Calculated properties

Within PBEsol, tetragonal AlCaGa$_2$Zn (space group I$\bar{4}$m2, no. 119) ((001) in-plane biaxial strain of +3%) (remark: doubtful) is found to have a ΔE vs. the undeformed cell of 13.16 meV atom⁻¹. Within BLYP+SOC, cubic AcClS (space group F$\bar{4}$3m, no. 216) ((111) in-plane biaxial strain of +1%) is found to have a ΔE vs. the undeformed cell of 1.145 meV atom⁻¹ and an average in-plane stress (tensile positive) of 0.590 GPa. Within HSE06, rhombohedral CoF$_6$Sr (space group R$\bar{3}$m, no. 166) (remark: doubtful: a missing or small moment may come from starting with too little spin, or none) is found to have a computed band-gap energy of 2.04 eV. Ti3N2 (space group R3m) was studied in r2SCAN, where its ρλ figure of merit for c-axis transport equals 16.39 10⁻¹⁶ Ω m². trigonal Cl$_6$CsGaSr (space group P312, no. 149) was studied in r²SCAN+SOC, where its electron effective mass equals 0.93 mₑ. Within SevenNet-l3i5 (machine-learned potential), B2O4Zn (space group Cccm, no. 66) is found to have a V/N of 8.6 Å3/atom. Within HISS, monoclinic AlPO$_4$ (aluminum phosphate) (space group P2$_1$, no. 4) ((001) in-plane biaxial strain of -1.2%) is found to have a computed E$_g$ (direct) of 8.396 eV. Within r²SCAN+D3(BJ), monoclinic Ge$_3$S$_4$Si (space group Cm, no. 8) is found to have an E$_f$ of -0.39 eV atom⁻¹. Within r2SCAN, zircon-type scandium vanadate is found to have an E$_f$ of -3.17 eV atom⁻¹. Within PET-OMAD-S (machine-learned potential), 4H-silicon carbide (space group P6$_3$mc, no. 186) ((11$\bar{2}$0) in-plane biaxial strain of -1.5%) is found to have a ΔE vs. the undeformed cell of 7.837 meV atom⁻¹ and an average in-plane stress (tensile positive) of -8.208 GPa. Within DD-r²SCANH, triclinic BrCl$_3$CsOV (space group P1, no. 1) is found to have a computed band-gap energy of 3.62 eV. Within SCAN, Cu3Au-type Cu$_3$Pt (under 3 GPa) is found to have a computed band-gap energy of 0.00 eV. In experiments on Cu3Pt (ordered L1_2, Pm-3m) at ambient pressure, the band gap is 0 eV (metallic, no gap). Within DD-r²SCANH, LiAlC2O6 (space group R-3) is found to have a computed E$_g$ (direct) of 9.500 eV. Within MACE-MPA-0 (machine-learned potential), cubic MgPtV$_6$ (space group Pm$\bar{3}$, no. 200) (remark: without LO-TO splitting) is found to have a highest Γ-point phonon frequency of 332 cm⁻¹. monoclinic Al$_4$AsNP$_2$ (space group Cm, no. 8) was studied in evGW0@r²SCAN, where its computed E$_g$ (direct) equals 1.523 eV. trigonal Mo$_2$NiRu$_3$ (space group P3m1, no. 156) was studied in HSE06, where its computed band-gap energy equals 0.00 eV. NaCl-type aluminum phosphide was studied in optB88-vdW, where its N(E) within ~0.2 eV of E$_F$ equals 0.352 states/eV per atom and its mean magnitude of the group velocity on the Fermi surface equals 6.184 10⁵ m/s. trigonal Cd$_3$Pd$_2$ (space group P$\bar{3}$m1, no. 164) was studied in LAK, where its V/N equals 21.8 Å3/atom. Within PBEsol, orthorhombic AsCaCdSbSr (space group Cmc2$_1$, no. 36) is found to have a bulk elastic modulus of 41 GPa. Within r2SCAN, K2NiF4-type Ca2SiO4 (space group I4/mmm) (+1.6% uniaxial strain along [110]) is found to have a static relative permittivity of 15.8. In3GaAlP5 (space group Cm) was studied in r2SCAN, where its cell length a equals 21.02 angstrom, its lattice parameter b equals 4.041 angstrom, its cell length c equals 5.741 angstrom, its crystal density equals 4.220 g cm⁻³, its ⟨d$_{NN}$⟩ equals 2.425 angstrom and its lattice angle β of the conventional cell equals 105.8 deg. cubic PdSiTi (space group F$\bar{4}$3m, no. 216) was studied in PBEsol (remark: without LO-TO splitting), where its highest Γ-point phonon frequency equals 293 cm⁻¹. Within vdW-DF3-opt1, triclinic B$_2$S$_6$SiSr (space group P1, no. 1) (remark: doubtful) is found to have an electron effective mass of 0.43 mₑ. trigonal Cl$_6$LiRbSn (space group P312, no. 149) (under 4 GPa) was studied in HISS, where its computed band-gap energy equals 5.02 eV.